ωB97M(2) with measured sublimation enthalpies gives the reaction Mo(N(CH3)2)4(g) + 7/4 CH3OH(g) → Mo(s) + HN(CH3)2(g) + 7/4 CO(g) + 3/2 N2(g) + 6 CH4(g) (remark: the same calculation in ωB97M-V missed its lab check) a reaction enthalpy at 298 K of -4.36 eV.

ωB97M-V with measured sublimation enthalpies predicts that the reaction RuCp2(g) + 20 O3(g) → Ru(s) + 10 CO2(g) + 5 H2(g) + 20 O2(g) (remark: this method missed its lab check) has a reaction enthalpy at 298 K of -80.19 eV.

ωB97M(2) with measured sublimation enthalpies predicts that the reaction IrH(CO)4(g) + 9/2 H2O2(g) → Ir(s) + 4 CO2(g) + 5 H2O(g) (remark: the same calculation in ωB97M-V missed its lab check) has a reaction enthalpy at 298 K of -15.72 eV.

ωB97M(2) with measured sublimation enthalpies gives the reaction 1/2 [RhCl(CO)2]2(g) + 1/2 SiH4(g) → Rh(s) + 1/2 SiCl2(g) + 2 CO(g) + H2(g) (remark: the same calculation in ωB97M-V missed its lab check) a reaction enthalpy at 298 K of 1.07 eV.